| Formula | Symmetry | Functional | Shear elastic modulus [GPa] | Young's modulus E [GPa] | ν | D_calc [g/cm3] | Bulk modulus B [GPa] | Ranganathan–Ostoja-Starzewski anisotropy index |
|---|---|---|---|---|---|---|---|---|
| TaFeGa | Imma, no. 74 | r²SCAN | 120 | 297 | 0.24 | 12 | 189 | 0.06 |